Simulation summary

Crystal & System & Theory & Minimum internuclear distance r_min(B–Br) [angstrom] & Distance between B and O [angstrom] \\
\hline
gaseous BBr3(OMe2)⁻ & doublet, in loosely held pieces, anion of: tribromo(dimethyl ether)boron & ωB97X-D3(BJ) & 2.024 & 1.399 \\